Computed values

formula & symmetry & theory & calculated energy band gap [eV] \\
\hline
RbIrF₆ & R-3m & LAK & 0.7 \\